Simulation summary

Q: What does SevenNet-l3i5+D3(BJ) (machine-learned potential) give for Cd2Sn2As2BiSb [No. 5] (+1.2% uniaxial strain along [100])?
A: The lowest ω_opt(Γ) (< 0 if imaginary) is 30.40 cm-1.